DFT results

Formula & Symmetry & System & Theory & Remark & Result \\
\hline
tetragonal K$_{2}$SBrCl$_{5}$ & I4mm & - & PET-MAD-S 1.6+D3(BJ) (machine-learned potential) & - & E$_{f}$ -1.25 eV per atom \\
monoclinic BiSbGe$_{2}$O$_{7}$ & C2 & - & HSE06 & - & E$_{f}$ -1.49 eV per atom \\
monoclinic Sr$_{3}$NiAu & C2/m & - & PBEsol & without LO-TO splitting & highest Γ-point phonon frequency 291 cm^-1 \\
orthorhombic In$_{4}$AlP$_{2}$Sb$_{3}$ & Imm2 & - & PBEsol & - & min. optical phonon freq. at Γ (imag. as negative) 29.92 cm^-1 \\
VHfTaC3 & I4mm & (110) surface, 6.6 Å film & r2SCAN & - & nearest-neighbor distance averaged over all atoms 2.110 Å; height difference between the highest and lowest nuclei in the film 4.580 Å; shortest nearest-neighbor distance 1.951 Å \\
tetragonal NbW$_{4}$Mo$_{5}$ (110) & P4/mmm & 8.9-Å-thick slab & HSEsol & doubtful: it includes the strain energy of another functional's geometry & γ$_{surf}$ 3.61 J/m2 \\
Al$_{2}$GaInO$_{6}$ & R$\bar{3}$, #148 & Ti$_{\mathrm{In}}$ defect, site fraction 1/4 & LDA & - & M$_{tot}$ per cell 0.926 μ_B; maximum local spin moment 0.774 μ_B \\
tetragonal CrMn$_{2}$Si (110) & P4/mmm & 5.9-Å-thick slab & WC & doubtful & theoretical band gap 0.00 eV \\
monoclinic LaGaSe$_{2}$ & Pm & - & SCAN & doubtful: it includes the strain energy of another functional's geometry & E$_{f}$ -1.56 eV per atom \\
monoclinic YBi$_{3}$Mo$_{4}$N$_{12}$ & C2 & - & PBEsol & - & strong-absorption onset (α = 10 μm⁻¹) 1.826 eV; reflectance at 589 nm 39.38 %; RI at 589 nm 4.178; k (589 nm) 0.871; RI at 193 nm 1.920; k (193 nm) 2.230 \\
orthorhombic YPt$_{2}$Ge & Pnma & In-for-Ge substitution (InGe), 1 of 8 replaced & vdW-DF-cx & doubtful: it includes the strain energy of another functional's geometry & substitutional energy 0.91 eV \\
orthorhombic Hf$_{2}$Zr$_{2}$CN (100) & Cmmm & 7.5-Å-thick slab & GAM & - & density of states N(E) averaged over approximately E$_{F}$ ± 0.2 eV 0.837 states/eV per atom \\
tetragonal WCr$_{4}$ & I4/m & neutral W on the Cr site (WCr), 25-atom simulation cell, W-rich chemical potentials & HSE06 & doubtful: it includes the strain energy of another functional's geometry & energy of formation 0.30 eV \\
GeSi5C5Sn & Pm & - & AM05 & - & density of states N(E) averaged over approximately E$_{F}$ ± 0.4 eV 0.082 states/eV per atom \\
monoclinic BeZnCd$_{2}$SeTe$_{3}$ & Cm & - & PET-OMAD-S (machine-learned potential) & - & E$_{f}$ -0.39 eV per atom \\
La3Y2LuO9 & P3m1 & neutral Y vacancy (site 2 of 2), 45-atom cell & PBEsol & - & M$_{tot}$ per cell 3 μ_B; maximum local spin moment 0.238 μ_B \\
rhombohedral NaScAg$_{2}$Cl$_{6}$ & R3 & Hg-for-Ag substitution (HgAg) (site 2 of 2), 1 of 8 replaced & r2SCAN & - & M$_{tot}$ per cell 1 μ_B; maximum local spin moment 0.417 μ_B \\
HfTa6Mo2 & C2/m & - & PBEsol & - & elastic Debye temperature θ$_{D}$ 278.8 K \\
cubic Nb$_{6}$RuAu & Pm$\bar{3}$ & neutral Nb-site vacancy (VNb), 32-atom cell, μ$_{i}$ = μ$_{i}$(pure element) & HSE06 & doubtful: it includes the strain energy of another functional's geometry & energy of formation 3.34 eV \\
triclinic In$_{4}$Ga$_{2}$P$_{3}$Sb$_{3}$ & P1 & Ge-for-In substitution (GeIn) (site 2 of 2), 1 of 8 replaced & LDA & doubtful: it includes the strain energy of another functional's geometry & substitutional energy 0.88 eV \\
monoclinic Ga$_{4}$AlN$_{3}$P$_{2}$ & C2 & Zn-for-Ga substitution (ZnGa) (4-fold site), 1 of 12 replaced & WC & - & M$_{tot}$ per cell 0.915 μ_B; maximum local spin moment 0.285 μ_B \\
orthorhombic Sc$_{5}$Rh$_{6}$Ga & Immm & neutral Sc-site vacancy (VSc) (site 2 of 3), 24-atom cell, μ$_{i}$ = μ$_{i}$(pure element) & HSE06 & doubtful: it includes the strain energy of another functional's geometry & energy of formation 3.83 eV \\
orthorhombic TiW$_{5}$PtAl & Pmm2 & - & r²SCAN-L & - & density of states N(E) averaged over approximately E$_{F}$ ± 0.4 eV 0.888 states/eV per atom \\
ReMo$_3$S$_5$Se$_3$ & #8 & neutral vacant S site (Va$_{\mathrm{S}}$) (site 1 of 5), 24-atom cell & r²SCAN+rVV10 & doubtful: the cells may differ in a second way, such as a distortion that only some of them made, so their differences needn't come from the stated change & maximum atomic displacement in the host lattice 0.114 Å \\
rhombohedral Ge$_{5}$Si$_{4}$C & R3m & - & PBEsol & - & min. optical phonon freq. at Γ (imag. as negative) 53.91 cm^-1 \\
rhombohedral HgBiAs (11$\bar{2}$0) & R3m & 8.0-Å-thick slab & SG4 & - & electron affinity (EA) 3.71 eV \\
monoclinic SrCa$_{2}$Ag$_{9}$ & C2/m & neutral Ca interstitial ($\mathrm{Ca_{i}}$), 36-atom host supercell & r2SCAN & - & density of states N(E) averaged over approximately E$_{F}$ ± 0.4 eV 0.431 states/eV per atom \\
Ti$_{4}$RhAg & - & slab cut parallel to the (110) plane, ~8 Å thick, outermost Rh replaced by Ir & PBEsol & - & theoretical band gap 0.00 eV \\
orthorhombic B$_{5}$N$_{3}$P$_{2}$ & Imm2 & Si-for-B substitution (SiB) (next to 4 N), 1 of 35 replaced & optB86b-vdW & doubtful: it includes the strain energy of another functional's geometry & substitutional energy 1.63 eV \\
rhombohedral MgCd$_{4}$Te$_{5}$ (11$\bar{2}$0) & R3m & 9.2-Å-thick slab & SG4 & - & ionisation energy 5.28 eV \\
SrPt3Ga2 & P6/mmm & neutral H interstitial, 36-atom cell & SG4 & - & density of states N(E) averaged over approximately E$_{F}$ ± 0.4 eV 0.293 states/eV per atom \\
MoTiBa$_2$O$_6$ & #139 & neutral B interstitial defect (B$_{\mathrm{i}}$), 30-atom cell, from the pure elements & HSE06 & doubtful: it includes the strain energy of another functional's geometry & energy of formation 6.09 eV \\